formula; space group; theory; mass density [g/cc]; decomposition energy (negative if stable) [meV per atom]; atomization energy per atom [eV atom⁻¹]
Rb2Mn3SnAs4; C222; r2SCAN+rVV10; 4.87; -14; 3.32